{"compound": "GaN, layered hexagonal, buckling suppressed by constraint, Sc dopant on 50% of cation sites", "system": "pinned to the wurtzite polymorph's (0001) surface mesh, biaxial in-plane strain of +2%, cation disorder from a single Ga24Sc24N48 SQS", "method": "DFT-r2SCAN", "remark": "not checked against measurements", "a-axis lattice constant [Å]": 3.451, "lattice constant c [Å]": 4.625}
{"compound": "3-monolayer-thick InSe film stacked AbbA/BccB/CaaC from bottom to top", "system": "stacking sequence read from the bottom up, capital letters denote anions", "method": "HSE06 on r²SCAN+rVV10 geometries", "remark": "not checked against measurements", "fraction of the CBM state localized on layer 2 from the bottom [%]": 41, "fraction of the CBM state localized on layer 3 from the bottom [%]": 31}
{"compound": "clean (100) surface of TiN", "system": "reaction Ru(dmbd)(CO)3 → Ru(CO)3* + dmbd* (Ru(dmbd)(CO)3 = tricarbonyl(2,3-dimethylbutadiene)ruthenium) at a full inhibitor layer of butanal (bound by butanal → C4H7O* + ½ H2; 5.6 per nm²), at a gas pressure of 10 Pa, in a 1.78 nm² simulation cell", "method": "transition-state theory on optB88-vdW//r²SCAN+rVV10", "remark": "not checked against measurements; from a constrained structure, not a true saddle; the final products' energy is unknown; the inhibitors move aside, over an unknown barrier; with estimated vibrations", "log10 of the net turnover frequency in s⁻¹ at 150 °C, neglecting competing reactions": -59.6, "log10 of the net turnover frequency in s⁻¹ at 250 °C, neglecting competing reactions": -48.9, "log10 of the net turnover frequency in s⁻¹ at 350 °C, neglecting competing reactions": -41.6}
{"compound": "reaction CuI* → Cu* + I* on Al-terminated θ-CuAl2(001) precovered with 10.9 Al per nm²", "system": "surface cell area 1.46 nm²", "method": "RPBE//rev-vdW-DF2", "remark": "this method puts whole depositions too far uphill; an adsorbed state may be short-lived; it may split as it lands", "ΔE_rxn (species adsorbed separately) [eV]": -0.20}
{"compound": "amorphous Ga-Zn-O with Ga:Zn = 5:1", "system": "Ga atom (bonded to 4 O; 2.81 Å from the defect) at an O vacancy holding two H (charge 0; as two H on metals; the missing O was bonded to 3 Ga; nearest metals Ga at 1.6 Å, Ga at 2.0 Å, Ga at 2.1 Å, Ga at 3.5 Å and Ga at 3.5 Å)", "method": "DFT-r2SCAN", "remark": "such values missed their lab check; a learned potential made the glass", "⁷¹Ga NMR quadrupolar coupling parameter C_Q [MHz]": 11.9, "asymmetry parameter η of the electric field gradient tensor": 0.26}
{"compound": "amorphous In-Ga-O with In:Ga = 1:2", "system": "Ga atom (bonded to 6 O; to 5 O without the defect; 3.92 Å from the defect) at interstitial H (charge -1; as a hydroxyl; nearest metals Ga at 2.5 Å, In at 2.6 Å, Ga at 2.7 Å, In at 2.7 Å and In at 3.5 Å)", "method": "HSE06 on r²SCAN geometries", "remark": "such values missed their lab check; a learned potential made the glass; metals trap two of the electrons, and in HSE06 such forms are almost never as stable as charge +1; includes a lasting rearrangement of the glass", "⁷¹Ga NMR quadrupolar coupling parameter C_Q [MHz]": 17.0}
{"compound": "θ-Al2O3", "space_group": "C2/m", "system": "vacancy of Al, charge +2, spin 3/2, on the Al site with 4 O at a mean 1.77 Å, about C1 symmetry, nucleus: Al with 6 O at 1.85 to 2.00 Å, 1.9 Å from the atom with the most spin, mean of 2 alike", "method": "DD-PBE0 on HSE06 geometries", "remark": "a lower, rearranged state exists; the state is in doubt; the ground state is unsure; the isotropic part lacks core polarization", "²⁷Al isotropic hyperfine coupling constant [MHz]": -7.97, "axial part b of the aluminum-27 hyperfine interaction (A∥ = A_iso + 2b) [MHz]": 0.39}
{"compound": "Ru(0001) (clean surface)", "system": "reaction HfCp2Cl2 → C10H9Cl2Hf* + H* (by C-H scission; HfCp2Cl2 = dichlorobis(cyclopentadienyl)hafnium) at a full inhibitor layer of butanethiol (bound by BuSH → C4H9S* + ½ H2; 5.7 per nm²), at a gas pressure of 10 Pa, in a 1.57 nm² simulation cell", "method": "transition-state theory on rev-vdW-DF2//r²SCAN+rVV10", "remark": "not checked against measurements; a surface atom is drawn up, over an unknown barrier; from a constrained structure, not a true saddle; the inhibitors move aside, over an unknown barrier; with estimated vibrations", "log10 of the forward rate constant from the adsorbed state (s⁻¹) at 250 °C": -54.5}